Simulation summary

r2SCAN meta-GGA run on low-density a-InGaZnO4 (ρ = 5.24 g/cm³), Zn atom (bonded to 3 O; to 4 O without the defect; 2.29 Å from the defect) at an O vacancy (charge 0; the missing O was bonded to 1 In and 3 Zn; nearest metals Zn at 1.8 Å, In at 1.9 Å, Zn at 2.3 Å and Zn at 2.7 Å) (remark: not checked against measurements; a learned potential made the glass; with the core hole its sign may differ) finished: ΔEB(Zn 1s, initial state) with respect to the pristine-film Zn average = 0.45 eV, initial-state zinc 1s core-electron binding energy minus that of the same atom without the defect = 0.83 eV
r2SCAN meta-GGA run on amorphous Ga-Zn oxide (Ga:Zn = 1:5), Zn atom (bonded to 3 O; to 4 O without the defect; 3.90 Å from the defect) at an O vacancy (charge 0; the missing O was bonded to 4 Zn; nearest metals Zn at 1.5 Å, Zn at 1.6 Å, Zn at 2.3 Å, Zn at 2.4 Å and Zn at 3.6 Å) (remark: not checked against measurements; a learned potential made the glass; with the core hole its sign may differ) finished: ΔEB(Zn 1s, initial state) with respect to the pristine-film Zn average = 0.67 eV, initial-state zinc 1s core-electron binding energy minus that of the same atom without the defect = 0.47 eV
r2SCAN meta-GGA run on amorphous In-Ga-Zn oxide (In:Ga:Zn = 3:1:2), Zn atom (bonded to 3 O and 1 H; to 4 O without the defect; 1.79 Å from the defect) at an O vacancy holding one H (charge -1; as H on metal; the missing O was bonded to 1 In, 1 Ga and 2 Zn; nearest metals Zn at 1.9 Å, Ga at 1.9 Å, Zn at 2.4 Å, In at 3.2 Å and Ga at 3.4 Å) (remark: not checked against measurements; a learned potential made the glass; it may ionize in a larger cell; metals trap two of the electrons, and in HSE06 such forms are almost never as stable as charge +1; without the cell's charged background, about 0.2 eV higher per unit of positive charge; with the core hole its sign may differ) finished: ΔEB(Zn 1s, initial state) with respect to the pristine-film Zn average = 0.69 eV, initial-state zinc 1s core-electron binding energy minus that of the same atom without the defect = 0.65 eV
r2SCAN meta-GGA run on non-crystalline In–Ga–Zn oxide with [In]:[Ga]:[Zn] = 5:1:6, Zn atom (bonded to 4 O; 3.81 Å from the defect) at an O vacancy (charge 0; the missing O was bonded to 2 In and 2 Zn; nearest metals Zn at 2.1 Å, In at 2.3 Å, Zn at 2.3 Å, In at 2.5 Å and Zn at 2.9 Å) (remark: not checked against measurements; a learned potential made the glass; it may ionize in a larger cell; with the core hole its sign may differ) finished: ΔEB(Zn 1s, initial state) with respect to the pristine-film Zn average = -0.02 eV, initial-state zinc 1s core-electron binding energy minus that of the same atom without the defect = 0.17 eV
r2SCAN meta-GGA run on amorphous ternary oxide containing gallium and zinc in a mole ratio of 1 to 2, Zn atom (neighbours O at 1.93, 2.00 and 2.01 Å; H at 1.65 Å; nearest metal Zn at 2.66 Å; 1.65 Å from the defect) at an O vacancy holding one H (charge -1; as H on metal; the missing O was bonded to 2 Ga and 1 Zn; nearest metals Ga at 1.6 Å, Ga at 1.7 Å, Zn at 2.1 Å, Zn at 2.6 Å and Zn at 3.5 Å) (remark: not checked against measurements; a learned potential made the glass; metals trap two of the electrons, and in HSE06 such forms are almost never as stable as charge +1; without the cell's charged background, about 0.2 eV higher per unit of positive charge; with the core hole its sign may differ) finished: ΔEB(Zn 1s, initial state) with respect to the pristine-film Zn average = 0.11 eV, initial-state zinc 1s core-electron binding energy minus that of the same atom without the defect = 0.06 eV
r2SCAN meta-GGA run on non-crystalline In–Ga–Zn oxide with [In]:[Ga]:[Zn] = 1:1:4, Zn atom (bonded to 4 O; 2.15 Å from the defect) at an O vacancy (charge +2; the missing O was bonded to 1 In, 1 Ga and 2 Zn; nearest metals Ga at 2.0 Å, Zn at 2.1 Å, Zn at 2.6 Å, In at 2.7 Å and Zn at 3.2 Å) (remark: not checked against measurements; a learned potential made the glass; includes a lasting rearrangement of the glass; without the cell's charged background, about 0.2 eV higher per unit of positive charge; with the core hole its sign may differ) finished: ΔEB(Zn 1s, initial state) with respect to the pristine-film Zn average = 0.74 eV, initial-state zinc 1s core-electron binding energy minus that of the same atom without the defect = 0.48 eV
r2SCAN meta-GGA run on non-crystalline In–Ga–Zn oxide with [In]:[Ga]:[Zn] = 2:1:2, Zn atom (bonded to 4 O; 3.40 Å from the defect) at an O vacancy holding one H (charge +1; as H on metal; the missing O was bonded to 3 In and 1 Zn; nearest metals Zn at 1.8 Å, In at 2.2 Å, In at 2.4 Å, In at 2.6 Å and In at 3.2 Å) (remark: not checked against measurements; a learned potential made the glass; without the cell's charged background, about 0.2 eV higher per unit of positive charge; with the core hole its sign may differ) finished: ΔEB(Zn 1s, initial state) with respect to the pristine-film Zn average = -0.09 eV, initial-state zinc 1s core-electron binding energy minus that of the same atom without the defect = -0.03 eV
r2SCAN meta-GGA run on amorphous ternary oxide containing indium and zinc in a mole ratio of 1 to 1, Zn atom (bonded to 5 O; 2.76 Å from the defect) at interstitial H (charge +1; as a hydroxyl; nearest metals Zn at 2.2 Å, Zn at 2.3 Å, In at 2.4 Å, Zn at 2.8 Å and In at 2.9 Å) (remark: not checked against measurements; a learned potential made the glass; without the cell's charged background, about 0.2 eV higher per unit of positive charge; with the core hole its sign may differ) finished: ΔEB(Zn 1s, initial state) with respect to the pristine-film Zn average = -0.50 eV, initial-state zinc 1s core-electron binding energy minus that of the same atom without the defect = 0.15 eV
r2SCAN meta-GGA run on amorphous In-Ga-Zn oxide (In:Ga:Zn = 2:1:1), Zn atom (bonded to 4 O; 3.88 Å from the defect) at interstitial H (charge -1; as H on metal; nearest metals Zn at 1.6 Å, Ga at 1.8 Å, In at 3.0 Å, In at 3.2 Å and Zn at 3.3 Å) (remark: not checked against measurements; a learned potential made the glass; usually not the lowest form at this charge; without the cell's charged background, about 0.2 eV higher per unit of positive charge; with the core hole its sign may differ) finished: ΔEB(Zn 1s, initial state) with respect to the pristine-film Zn average = -0.54 eV, initial-state zinc 1s core-electron binding energy minus that of the same atom without the defect = 0.07 eV
r2SCAN meta-GGA run on non-crystalline In–Ga–Zn oxide with [In]:[Ga]:[Zn] = 1:1:2, Zn atom (bonded to 4 O; 3.69 Å from the defect) at an O vacancy (charge 0; the missing O was bonded to 3 In and 1 Zn; nearest metals In at 1.8 Å, Zn at 1.8 Å, In at 2.2 Å, In at 2.9 Å and Zn at 3.7 Å) (remark: not checked against measurements; a learned potential made the glass; with the core hole its sign may differ) finished: ΔEB(Zn 1s, initial state) with respect to the pristine-film Zn average = 0.80 eV, initial-state zinc 1s core-electron binding energy minus that of the same atom without the defect = 0.01 eV
r2SCAN meta-GGA run on amorphous ternary oxide containing indium and zinc in a mole ratio of 1 to 5, Zn atom (neighbours O at 1.87, 1.94, 1.94 and 2.08 Å; nearest metal Zn at 2.68 Å), no defects, quench #1 (remark: not checked against measurements; a learned potential made the glass) finished: ΔEB(Zn 1s, initial state) with respect to the pristine-film Zn average = -0.13 eV
r2SCAN meta-GGA run on non-crystalline In–Ga–Zn oxide with [In]:[Ga]:[Zn] = 1:3:6, Zn atom (bonded to 4 O; 3.52 Å from the defect) at interstitial H (charge -1; as a hydroxyl; nearest metals Zn at 2.4 Å, Ga at 2.4 Å, Zn at 2.6 Å, Ga at 2.9 Å and Zn at 3.2 Å) (remark: not checked against measurements; a learned potential made the glass; it may ionize in a larger cell; metals trap two of the electrons, and in HSE06 such forms are almost never as stable as charge +1; without the cell's charged background, about 0.2 eV higher per unit of positive charge; with the core hole its sign may differ) finished: ΔEB(Zn 1s, initial state) with respect to the pristine-film Zn average = -0.07 eV, initial-state zinc 1s core-electron binding energy minus that of the same atom without the defect = -0.01 eV
r2SCAN meta-GGA run on amorphous In-Zn oxide (In:Zn = 1:3), Zn atom (bonded to 4 O; 3.56 Å from the defect) at an O vacancy holding two H (charge +2; as one H on metal and a hydroxyl; the missing O was bonded to 3 In and 1 Zn; nearest metals Zn at 2.1 Å, In at 2.1 Å, In at 2.2 Å, In at 2.7 Å and Zn at 2.8 Å) (remark: not checked against measurements; a learned potential made the glass; without the cell's charged background, about 0.2 eV higher per unit of positive charge; with the core hole its sign may differ) finished: ΔEB(Zn 1s, initial state) with respect to the pristine-film Zn average = 0.14 eV, initial-state zinc 1s core-electron binding energy minus that of the same atom without the defect = 0.04 eV
r2SCAN meta-GGA run on non-crystalline In–Ga–Zn oxide with [In]:[Ga]:[Zn] = 5:1:3, Zn atom (bonded to 4 O; 2.47 Å from the defect) at an O vacancy holding one H (charge +1; as H on metal; the missing O was bonded to 2 In and 2 Zn; nearest metals Zn at 1.7 Å, In at 2.5 Å, In at 2.7 Å, Zn at 2.8 Å and Ga at 3.1 Å) (remark: not checked against measurements; a learned potential made the glass; includes a lasting rearrangement of the glass; without the cell's charged background, about 0.2 eV higher per unit of positive charge; with the core hole its sign may differ) finished: ΔEB(Zn 1s, initial state) with respect to the pristine-film Zn average = 0.21 eV, initial-state zinc 1s core-electron binding energy minus that of the same atom without the defect = -0.02 eV
r2SCAN meta-GGA run on non-crystalline In–Ga–Zn oxide with [In]:[Ga]:[Zn] = 1:4:1, Zn atom (bonded to 4 O; to 5 O without the defect; 3.24 Å from the defect) at interstitial H (charge -1; as H on metal; nearest metals Ga at 1.6 Å, Ga at 2.9 Å, Ga at 3.1 Å, In at 3.2 Å and In at 3.2 Å) (remark: not checked against measurements; a learned potential made the glass; usually not the lowest form at this charge; includes a lasting rearrangement of the glass; without the cell's charged background, about 0.2 eV higher per unit of positive charge; with the core hole its sign may differ) finished: ΔEB(Zn 1s, initial state) with respect to the pristine-film Zn average = 0.12 eV, initial-state zinc 1s core-electron binding energy minus that of the same atom without the defect = 0.05 eV
r2SCAN meta-GGA run on non-crystalline In–Ga–Zn oxide with [In]:[Ga]:[Zn] = 1:2:1, Zn atom (bonded to 4 O; 3.41 Å from the defect) at an O vacancy holding one H (charge +1; as H on metal; the missing O was bonded to 1 In, 2 Ga and 1 Zn; nearest metals Zn at 1.9 Å, In at 2.0 Å, Ga at 2.4 Å, Ga at 2.9 Å and Ga at 3.2 Å) (remark: not checked against measurements; a learned potential made the glass; includes a lasting rearrangement of the glass; without the cell's charged background, about 0.2 eV higher per unit of positive charge; with the core hole its sign may differ) finished: ΔEB(Zn 1s, initial state) with respect to the pristine-film Zn average = -0.48 eV, initial-state zinc 1s core-electron binding energy minus that of the same atom without the defect = -0.04 eV